Computed values

Task: estimate the r2SCAN+rVV10//rev-vdW-DF2 result for breakdown of Ru(CH3)(CO)2 already adsorbed on ruthenium (0001) into Ru(CO)2* and CH3* (remark: the same calculation in rev-vdW-DF2 missed its lab check; a ligand is bound by another atom than usual).
Answer: intrinsic activation energy of the surface step, from the adsorbed reactant 0.28 eV

Q: What does RPBE//rev-vdW-DF2 give for the reaction Ir(hfac)(CO)2* → Ir(CF3C(O)CC(CF3)O)(CO)2* + H* on Ir(211) precovered with 7.7 CO per nm² (1.82 nm² cell, hfac: hexafluoroacetylacetonate) (remark: it may split as it lands; the reactant is unbound in this method, so this means little)?
A: The intrinsic activation energy of the surface step, from the adsorbed reactant is 1.94 eV.